Computed values

| Compound | Space group | Case | Method | Remark | Result |
|---|---|---|---|---|---|
| ordered Hf<sub>0.5</sub>Zr<sub>0.5</sub>O<sub>2</sub> | Pc | complex formed by a tungsten dopant on a hafnium site and an oxygen-site vacancy, polar orthorhombic phase, Hf and Zr in alternate (001) planes, charge 0, spin 1, on the O site with 2 Hf and 2 Zr at a mean 2.19 Å, about C1 symmetry, nucleus: Zr with 6 O at 2.04 to 2.36 Å, 3.3 Å from the atom with the most spin | HSE06 | not checked against measurements | quadrupole coupling eQVzz/h of ⁹¹Zr -25.1 MHz; field-gradient asymmetry η 0.76 |
| monoclinic ZrO<sub>2</sub> | - | complex formed by a chlorine dopant on an oxygen site and an yttrium dopant on a zirconium site, charge +1, spin 1/2, on the O site with 3 Zr at a mean 2.09 Å, about C1 symmetry, nucleus: Zr with 6 O at 2.04 to 2.23 Å and 1 Cl at 2.57 Å, 4.92 Å from the atom with the most spin | HSE06 | this charge is never the stable one | quadrupole coupling eQVzz/h of ⁹¹Zr -42.4 MHz; field-gradient asymmetry η 0.32; net spin on the atom (in its Voronoi cell) 0.015 electrons; net s spin on the atom (in its PAW sphere) 0.001 electrons; net p spin on the atom (in its PAW sphere) 0.002 electrons; net d spin on the atom (in its PAW sphere) 0.005 electrons |